First-principles data

At the DFT (PBEsol) level, monoclinic RhNi₂Cu₂Al₅ (Cm, no. 8) (+4.5% shear deformation between [001] and [010]) shows a mean distance to the closest neighbouring atom of 2.416 angstrom, a smallest first-neighbour distance of rhodium of 2.431 angstrom and a maximum distance from Rh to its first-shell neighbors of 2.878 angstrom.
At the DFT (PBEsol) level, Mn3CuAs2 (P4mm) (+3.6% uniaxial strain along [110]) shows a mean transverse strain ε_trans of -0.915 %.
According to revTPSS, tetragonal SrMgS₂ (P4/mmm, no. 123) has a computed E_gap of 1.8 eV.
According to SCAN, L10 TiGa (P4/mmm) (remark: without LO-TO splitting) has a highest phonon wavenumber at q = 0 (without LO–TO splitting) of 261 cm^-1.
According to hybrid DFT (HSE06), rhombohedral FeInO₃ (R32, no. 155) (remark: not the ground state) has a maximum local spin moment of 4.054 μB.
At the r2SCAN+D3(BJ) level, trigonal In₄Ga₄S₃Se₅ (P3m1, no. 156) (+2.25% shear deformation between [1-100] and [0001]) shows a computed E_g^dir of 0.978 eV.
At the WC level, TiN shows an average DOS within approximately ±0.2 eV of the Fermi level of 0.416 states/eV per atom and a mean Fermi velocity ⟨v_F⟩ of 7.120 10⁵ m/s.
According to HSE06@PBE, trigonal HfZrS₂Se₂ (P-3m1, no. 164) (uniaxial strain ∥ [1-100]: +3%) has a computed E_gap of 1.0 eV.
At the DFT (PBE) level, CaTiO3 (R-3) (remark: without LO-TO splitting) shows a highest phonon wavenumber at q = 0 (without LO–TO splitting) of 674 cm^-1.
At the PBE+U level, rhombohedral Co₂Cr₃MnO₈ (R-3m, no. 166) shows a maximum local spin moment of 4.060 μB.
At the RPBE level, anatase TiO₂ ((110)-plane biaxial strain: -3%, cell clamped out of plane) shows a total energy per atom referenced to zero strain of 25.45 meV/atom and an avg. in-plane stress (+ = tension) of -12.02 GPa.
At the HSE06+D3(BJ) level, a sheet of GeSnI4 shows an electron affinity χ of 3.8 eV.
According to AM05, Ni4AgCuSn2 (Pm) has a computed E_gap of 0.0 eV.
According to DFT (r2SCAN), tetragonal AgTiCo₆C₂ (P4/mmm, no. 123) has a net magnetic moment μ of 0.6 μB per atom.
At the r2SCAN+D3(BJ)-ATM level, monoclinic Hf₃ZrS₅Se₃ (Cm, no. 8) (under biaxial strain of +1% in the (100) plane) shows an average volume per atom of 24 A^3/atom.
According to DFT (PBEsol), orthorhombic Fe₃NiB₂ (Fmm2, no. 42) (+2.4% shear deformation between [100] and [010]) has an average DOS within approximately ±0.2 eV of the Fermi level of 0.748 states/eV per atom, a spin polarisation of the electronic states near the Fermi level of -17.66 %, a maximum local spin moment of 1.970 μB, a total energy per atom referenced to zero strain of 2.170 meV/atom and a tangential stress of 3.344 GPa.